According to PBE, Zn₂CdMn₃Te₆ (space group P312) (remark: not the ground state) has a density of 6.481 g/cm³, a mean distance to the nearest neighbour of 2.893 Å, a lattice constant a of 7.210 Å, a lattice constant c of 6.680 Å, a mean distance from Cd to its 6 nearest neighbours of 3.024 Å and a mean distance from Zn to its 6 nearest neighbours of 2.949 Å.

At the PBE level, Cu incorporated on the Ni sublattice (Cu_Ni) in C15 ScNi₂ (x_Cu = 6.25%) shows a lattice constant a of 6.930 Å, a mean distance from the doped site to its 6 nearest neighbours of 2.455 Å and a change in volume per atom of 0.537 %.

At the LDA level, the (001) surface of WMoC (space group P21/c) (6.0 Å film) shows a theoretical band gap of 0.00 eV.

According to PBEsol, a (0001)-oriented surface of Pb₃Sn (space group P6₃/mmc) (t_film = 8.5 Å) has a work function of 3.95 eV.